* Bi2 La1 Y1 (#166), P_{Bi}, on 1 of 14 sublattice sites: hybrid DFT (HSE06) substitution energy -0.7 eV
* ordered Sc5Sb1.5As1.5 (#189), neutral Sc_{Sb}, cell size N_atoms = 32: DFT (r2SCAN) density of states within about 0.4 eV of the Fermi level 0.855 states/eV per atom
* ordered InP0.5Sb0.5 (#6): DFT (r2SCAN) lattice constant a 6.215 Å, lattice constant b 4.401 Å, lattice constant c 13.22 Å
* (100)-oriented Ir8 Mg1 surface (#139), 8.2 Å thin film: hybrid DFT (HSE06) calculated band gap 0.0 eV
* MgCd2S3 (Cmc21), (100) surface, 18.4 Å film: HSEsol+SOC ionization potential 7.0 eV
* ordered Sc1.5Al0.5N (#194), C_{N}, on 1 of 16 sublattice sites: DFT-PBEsol density of states within about 0.4 eV of the Fermi level 0.394 states/eV per atom
* Mn3Sn2S2 (R-3m), neutral Mn vacancy, 28-atom cell, from the pure elements: TM (remark: doubtful: it includes the strain energy of another functional's geometry) formation energy 1.4 eV
* (010)-oriented ordered AlP0.5Sb0.5 surface (#26), 14.2 Å thin film: SCAN+rVV10 (remark: doubtful: it includes the strain energy of another functional's geometry) surface energy 0.8 J/m2
* Ga2 Pt9 Ta1 (#123), neutral Va_{Ga}, 24-atom supercell, elemental reference states: DFT-PBEsol formation energy 2.6 eV
* La2ZnIrO6 (P21/c), (010) surface, 8.6 Å film: DFT-PBEsol calculated band gap 0.0 eV
* MgMnF4 (C2/c): r2SCAN+rVV10 (remark: doubtful) hole mass (harmonic mean over directions) 4.798 m_e
* ordered W0.5Mo0.5SeTe, neutral W_{Mo} in a sheet, cell size N_atoms = 36: HISS calculated widest gap near the Fermi level 1.697 eV, calculated gap between filled and empty levels 1.697 eV
* cadmium sulfide (CdS) (#160), neutral H_{i}, cell size N_atoms = 24: OFR2 (remark: doubtful: the moment doesn't fit the electron count, so bands are partly filled on this k-mesh) net spin moment of the cell 0.777 μB, largest spin moment on one atom 0.145 μB
* B2 Ba1 Ir1 Rh1 (#119), neutral Ba_{i}, cell size N_atoms = 25: r2SCAN-L density of states within about 0.4 eV of the Fermi level 0.371 states/eV per atom
* Na2PdO3 (C2/m), neutral Pd vacancy, 36-atom cell: r2SCAN+D3(BJ)-ATM net spin moment of the cell 4 μB, largest spin moment on one atom 0.563 μB
* B19 TiPd (#51), Hf_{Ti}, on 1 of 16 sublattice sites: SG4 density of states within about 0.4 eV of the Fermi level 1.163 states/eV per atom
* (101)-oriented Bi1 F2 Sr2 surface (#139), 3.9 Å thin film: DFT (r2SCAN) work function 2.9 eV
* Al1 Ga1 Mg1 S2 Se1 Te1 (#1): DFT-PBEsol (remark: doubtful) hole mass (harmonic mean over directions) 0.957 m_e
* As2 Co1 Cr1 (#31): DFT-PBEsol volume 14 Å³/atom
* Al2 Au8 Y1 (#12), La_{Y}, on 1 of 4 sublattice sites: BLYP (remark: doubtful: it includes the strain energy of another functional's geometry) substitution energy 0.1 eV
* (11-20)-oriented Hf1 Pd4 Sc3 surface (#166), 4.6 Å thin film: DFT-PBEsol work function 3.5 eV
* (100)-oriented β′-TiCu4 surface, 11.6 Å thin film: DFT-PBEsol surface energy 2.4 J/m2
* Cl5 Fr2 S1 Ta1 (#107), neutral Va_{Fr}, cell size N_atoms = 36: mTASK calculated widest gap near the Fermi level 3.220 eV, calculated gap between filled and empty levels 0.000 eV
* ordered Cd0.75Zn0.25Se0.625Te0.375 (#156), Sb_{Se} (site 2 of 5), on 1 of 15 sublattice sites: DFT (r2SCAN) lattice constant a 4.362 Å, lattice constant c 28.93 Å, mean distance from the doped site to its 4 nearest neighbours 2.744 Å, change in volume per atom 0.763 %